Simulation summary

C₄I₂F₆Te (space group C2/c) by r2SCAN+D3(BJ) → mean distance from the I site to its first shell of neighbours 2.943 Å
C₇H₄I₂Se (space group P2₁/m) by r2SCAN+D3(BJ) → mean distance from the I site to its first shell of neighbours 2.116 Å